## Al vacancy near the interface of SiO2 deposited on the polar faces of Al0.25Ga0.75N, 3.9 Å into the Al0.25Ga0.75N from interface 2, the N face, (000-1), of Al0.25Ga0.75N against SiO2, at a site bonded to 4 N
HISS results
remark: one site in one model; not converged with the cell's size; the same calculation in HSE06 missed its lab check
E(0/-2) − EV, with EV of Al0.25Ga0.75N: 2.11 eV